GGA-PBEsol predicts that the orthorhombic IrSbTe(100) surface in #29 (9.6 Å thick film) has an ionization energy of 4.76 eV.

GGA-PBEsol predicts that the (010) surface of monoclinic HfO2 in P21/c (5.2 Å film) has an ionization energy of 3.89 eV.

HSE gives an ultrathin sheet of BiSbI6 an ionization energy of 6.66 eV.

PBE+D3 predicts that an ultrathin sheet of monoclinic In2Sb2Se3Te3 in #8 (layer count 2) has an ionization energy of 5.36 eV.

r²SCAN gives the (110) surface of zinc-blende ScN in F-43m (5.1 Å film) an ionization energy of 3.57 eV.

GGA-PBE gives the tetragonal SnTiSr2O6(100) surface in #87 (8.5 Å thick film) an ionization energy of 6.09 eV.

LDA predicts that the orthorhombic GeSi3(100) surface in #31 (7.8 Å slab, dangling bonds saturated with H) has an ionization energy of 4.55 eV.

r2SCAN+D4 predicts that the (100) surface of tetragonal lanthanum copper oxyselenide (LaCuOSe) in #129 (6.0 Å thick film) has an ionization energy of 3.30 eV.

GGA-PBEsol predicts that the defect stannite zinc thiogallate(101) surface (14.0 Å thick film) has an ionization energy of 6.28 eV.

HSE predicts that the (010) surface of TaVO5 in P21/m (9.3 Å film) has an ionization energy of 7.38 eV.

HSE03 gives the orthorhombic WTiO5(100) surface in #31 (9.5 Å thick film) an ionization energy of 7.45 eV.

WC predicts that the zinc-blende SiGe(110) surface (11.8 Å slab, dangling bonds saturated with H) has an ionization energy of 4.45 eV.